r²SCAN+U gives Ca₂FeO₄ (space group No. 64) a mean Bader charge (Ca) of 1.59 e, a mean Bader charge (Fe) of 1.96 e and a mean Bader charge (O) of -1.28 e.